First-principles data

- pristine (101) facet of anatase TiO2, surface Ti atom (bonded to 5 O, and to F of the adsorbate; 0.9 Å below the adsorbate-free surface's top heavy atom) beside intact adsorbed octafluorocyclobutane, surface concentration Γ = 0.86 nm⁻²: PBEsol ΔSCF on r2SCAN+rVV10 geometries (remark: its lab check passed, but had no case like this; its calibration, in a metal, may not carry over; less sure for a transition metal in a compound) Ti 2p3/2 BE (vs. E_vac of the adsorbate-free surface, one-point calibration to experiment) 462.90 eV
- clean (100)-oriented TiN surface, surface Ti atom (bonded to H and 5 N; 0.1 Å above the adsorbate-free surface's top heavy atom; one of 2 alike) beside the adsorbed product of the step B2H6 → H* + B2H5* (B2H6 dissociates at its B-H bond), surface concentration Γ = 0.86 nm⁻²: RPBE ΔSCF on r2SCAN+rVV10 geometries (remark: its lab check passed, but had no case like this; its calibration, in a metal, may not carry over; the product may have lower forms) Ti 2p3/2 BE (vs. EF, one-point calibration to experiment) 454.94 eV